Computed values

When Si3CGe2 [Imm2] is calculated with GGA-PBEsol, the DOS within ~0.4 eV of E<sub>F</sub> is 0.107 states/eV per atom. We ran r²SCAN on Zr<sub>2</sub>AuC [Cmcm] and found that its E<sub>form</sub> is -0.87 eV atom⁻¹. When the (1 0 0) surface of Cs<sub>2</sub>SnCl<sub>2</sub>I<sub>2</sub> [I4/mmm] (5.5 Å thick film) is calculated with PBEsol+D3 (remark: doubtful: it includes the strain energy of another functional's geometry), the surface energy γ is 0.22 J m-2. When the (0 1 0) surface of RhCu<sub>5</sub>Al<sub>6</sub> [Cmmm] (18.9 Å thick film) is calculated with HSE, the DOS within ~0.2 eV of E<sub>F</sub> is 0.185 states/eV per atom. When a two-dimensional structure of PtOF<sub>2</sub> [Pca2<sub>1</sub>] (layer count 2) is calculated with HSE06+D3, the CBM depth below vacuum is 8.07 eV. When a neutral vacant Ti site (Vac<sub>Ti</sub>) in TiTaCr<sub>4</sub> [F-43m] (24-atom simulation cell) is calculated with GGA-PBEsol, the DOS within ~0.4 eV of E<sub>F</sub> is 0.798 states/eV per atom. When TaNbWVS8 [Pmm2] is calculated with PBEsol+DMFT, the largest long-lived d-shell local moment in the paramagnetic state is 0.868 μB, the maximum equal-time d-shell moment is 1.944 μB and the quasi-particle mass in units of the bare band mass is 1.555. We ran MACE-MPA-0 (machine-learned potential) on the (1 0 0) surface of Ti<sub>2</sub>NiZn<sub>5</sub> [I4/mmm] (5.7 Å thick film) and found that its surface energy γ is 1.38 J m-2. We ran DFT-LDA on the (0 0 1) surface of Ba<sub>2</sub>HfO<sub>4</sub> [I4/mmm] (20.0 Å thick film) (remark: doubtful) and found that its calculated E<sub>g</sub>^dir is 3.474 eV. We ran HSE12s on a neutral vacant Se site (Vac<sub>Se</sub>) (site 3 of 7) in Sn<sub>2</sub>Pt<sub>3</sub>S<sub>3</sub>Se<sub>7</sub> [P3m1] (45-atom simulation cell) and found that its DOS within ~0.4 eV of E<sub>F</sub> is 0.067 states/eV per atom. When the (1 0 1) surface of CaPd<sub>4</sub>Sn<sub>2</sub> [I4/mcm] (5.8 Å thick film) is calculated with HSE (remark: doubtful: it includes the strain energy of another functional's geometry), the surface energy γ is 1.06 J m-2. We ran r²SCAN on S at the P position (S<sub>P</sub>) (site 2 of 2) in zirconium monophosphide [R3m] (site fraction 1/14) and found that its substitutional energy is -0.32 eV. We ran GGA-PBEsol on ThZr<sub>2</sub>O<sub>6</sub> [C2/m] (remark: doubtful) and found that its reciprocal of the direction-averaged inverse hole effective mass is 1.212 m₀. We ran r²SCAN on the (11-20) surface of Sr<sub>2</sub>AsI [R-3m] (18.2 Å thick film) and found that its IP is 3.56 eV. When Ba7Au2In2 [C2/m] is calculated with GGA-PBEsol (remark: doubtful: the average over energy may be far from the value at the Fermi level itself, and can even change the other way), the DOS within ~0.4 eV of E<sub>F</sub> is 1.012 states/eV per atom. We ran WC on the (001) surface of KLiO [Cmce] (9.6 Å film) and found that its calculated E<sub>gap</sub> is 2.08 eV. We ran r²SCAN on a (001)-oriented slab of IrPt (thickness ~8 Å, Rh replacing the outermost Ir atoms) and found that its work function is 5.36 eV. When K<sub>2</sub>H<sub>6</sub>PbO<sub>6</sub> [R-3] is calculated with PBEsol0, the calculated largest spacing between adjacent energy levels near the Fermi level is 4.658 eV and the calculated energy gap between occupied and unoccupied states is 4.658 eV. When neutral Ta on the Fe site (Ta<sub>Fe</sub>) in langasite Ba<sub>3</sub>Fe<sub>3</sub>Si<sub>2</sub>TaO<sub>14</sub> (46-atom simulation cell) is calculated with GGA-PBEsol (remark: not the ground state), the total spin moment per cell is 23 μB and the maximum atom-resolved spin moment is 3.631 μB. When Mg substituting for Ni in Ni3In [P63/mmc] (1 in 18) is calculated with GGA-PBEsol (remark: doubtful: the average over energy may be far from the value at the Fermi level itself, and can even change the other way), the DOS within ~0.4 eV of E<sub>F</sub> is 1.165 states/eV per atom. When Ge at the Sb position (Ge<sub>Sb</sub>) in calcium pyroantimonate [Fd-3m] (site fraction 1/8) is calculated with r²SCAN, the calculated largest spacing between adjacent energy levels near the Fermi level is 1.359 eV. Measurements on undoped Ca2Sb2O7 (Imma) find a band gap of 3.6 eV (powder). When Zr<sub>3</sub>Mn<sub>3</sub>Ge<sub>2</sub>Si [P-62m] is calculated with HSE, the magnetic moment per atom is 0.94 Bohr magnetons per atom. When Hf<sub>4</sub>NbMoC<sub>4</sub>N<sub>2</sub> [C2] is calculated with r²SCAN, the D<sub>calc</sub> is 11.67 g cm⁻³, the average nearest-neighbour interatomic distance is 2.228 Å, the length of lattice vector a is 9.438 Å, the lattice constant b is 5.446 Å, the lattice parameter c is 5.418 Å and the β (conventional cell) is 90.62 degrees. We ran DFT-LDA on Fe<sub>4</sub>Pt<sub>2</sub>Pd<sub>5</sub>Ni<sub>5</sub> [Cm] (remark: doubtful: it includes the strain energy of another functional's geometry) and found that its E<sub>form</sub> is -0.05 eV atom⁻¹.